r2SCAN meta-GGA gives CaNi3In2 (P6/mmm, #191) a ΔE_f of -0.2 eV atom⁻¹. r2SCAN meta-GGA gives Tm3Ni7B2 (P63/mmc) a ΔE_f of -0.6 eV atom⁻¹. r²SCAN+rVV10 gives ScH2Cl (R-3m, #166) a ΔE_f of -1.3 eV atom⁻¹. r2SCAN meta-GGA predicts that LiYBe2H8 (P-3m1, #164) has a ΔE_f of -0.3 eV atom⁻¹.